HISS gives a pair made of substitutional scandium on the gallium site and a native nitrogen interstitial (Sc_Ga–N_i) in wurtzite GaN (μ_tot(q = +2) = 1 μB, μ_tot(q = +1) = 2 μB) (remark: the carrier changes its orbital on the way; from an extrapolated curve; such barriers missed their lab check, and real ones can be far lower) a classical capture barrier from the configuration-coordinate curves (hole capture at charge +1) of 0.10 eV.
HSE06 gives Sb on La's site in hexagonal La2O3 (P-3m1) (net spin 1 μB at charge -1 and 0 μB at charge -2, in a metastable form at charge -2) (remark: one charge is never the lowest (negative U); such barriers missed their lab check, and real ones can be far lower) a classical capture barrier from the configuration-coordinate curves (electron capture at charge -1) of 0.01 eV and a Marcus capture barrier (electron capture at charge -1) of 0.02 eV.
HISS gives La on Zr's site in monoclinic ZrO2 (P21/c) (net spin 1 μB at charge 0 and 0 μB at charge -1) (remark: the same atoms are lower as another defect; the host also self-traps holes; such barriers missed their lab check, and real ones can be far lower) a classical capture barrier from the configuration-coordinate curves (hole capture at charge -1) of 0.01 eV and a Marcus capture barrier (hole capture at charge -1) of 0.02 eV.
DD-r2SCAN gives Sn-site Re in rutile SnO₂ (total spin moment of 2 μB in the +1 charge state and 3 μB in the 0 charge state) (remark: from an extrapolated curve; such barriers missed their lab check, and real ones can be far lower) a classical capture barrier from the configuration-coordinate curves (hole capture at charge 0) of 1.09 eV.
DD-r2SCAN gives C on O's site next to La on Hf's site in monoclinic HfO2 (P21/c) (on the O site with 3 Hf neighbours at a mean 2.08 Å, net spin 1 μB at charge +2 and 2 μB at charge +1, in a metastable form at charge +2) (remark: it has rearranged away from the named sites; one charge is never the lowest (negative U); from an extrapolated curve; such barriers missed their lab check, and real ones can be far lower) a classical capture barrier from the configuration-coordinate curves (electron capture at charge +2) of 0.95 eV.
HSE06 gives Al on Ga's site next to a vacancy of O in β-Ga2O3 (C2/m) (on the O site with 3 Ga neighbours at a mean 1.91 Å and the Ga site with 6 O neighbours at a mean 2.00 Å, net spin 0 μB at charge +2 and 1 μB at charge +1, in a metastable form at charge +2) (remark: one charge is never the lowest (negative U); the pair isn't bound at some charges; one vibration describes it poorly; from an extrapolated curve; such barriers missed their lab check, and real ones can be far lower) a classical capture barrier from the configuration-coordinate curves (electron capture at charge +2) of 0.24 eV and a Marcus capture barrier (electron capture at charge +2) of 0.14 eV.
r2SCAN predicts that Cr on Ti's site in anatase TiO2 (I41/amd) (net spin 2 μB at charge +2 and 1 μB at charge +1) (remark: the same atoms are lower as another defect; the spin is unsure; the host also self-traps holes; from an extrapolated curve; such barriers missed their lab check, and real ones can be far lower) has a classical capture barrier from the configuration-coordinate curves (hole capture at charge +1) of 0.18 eV and a Marcus capture barrier (hole capture at charge +1) of 0.20 eV.
HISS gives substitutional tantalum on the cadmium site (TaCd) in zinc-blende CdTe (μ_tot(q = +2) = 1 μB, μ_tot(q = +1) = 2 μB) (remark: such barriers missed their lab check, and real ones can be far lower) a classical capture barrier from the configuration-coordinate curves (electron capture at charge +2) of 0.98 eV, a Marcus capture barrier (electron capture at charge +2) of 1.01 eV, a classical capture barrier from the configuration-coordinate curves (hole capture at charge +1) of 0.03 eV and a Marcus capture barrier (hole capture at charge +1) of 0.03 eV.
HSE06 predicts that Sr on Al's site in wurtzite AlN (P63mc) (net spin 1 μB at charge 0 and 0 μB at charge -1) (remark: the carrier changes its orbital on the way; from an extrapolated curve; such barriers missed their lab check, and real ones can be far lower) has a classical capture barrier from the configuration-coordinate curves (hole capture at charge -1) of 0.10 eV.
HISS predicts that a pair made of a substitutional carbon dopant and a substitutional carbon dopant (CSi–CSi) in diamond cubic Si (Fd-3m, cubic) (μ_tot(q = 0) = 0 μB, μ_tot(q = -1) = 1 μB) (remark: the spin is unsure; may be a broken-symmetry spin state; the pair isn't bound at some charges; from an extrapolated curve; such barriers missed their lab check, and real ones can be far lower) has a classical capture barrier from the configuration-coordinate curves (hole capture at charge -1) of 0.93 eV.
HSE06 predicts that a pair made of substitutional phosphorus on the silicon site and a silicon monovacancy (PSi–VSi) in 4H-SiC (Si(h) and Si(k) sites, total magnetization 1 μ_B (q = -2) and 0 μ_B (q = -3)) (remark: the carrier changes its orbital on the way; such barriers missed their lab check, and real ones can be far lower) has a classical capture barrier from the configuration-coordinate curves (electron capture at charge -2) of 0.00 eV and a Marcus capture barrier (electron capture at charge -2) of 0.00 eV.
DD-r2SCAN gives substitutional scandium on the silicon site (ScSi) in sinoite (Si2N2O) (μ_tot(q = 0) = 1 μB, μ_tot(q = -1) = 0 μB) (remark: from an extrapolated curve; such barriers missed their lab check, and real ones can be far lower) a classical capture barrier from the configuration-coordinate curves (hole capture at charge -1) of 0.16 eV.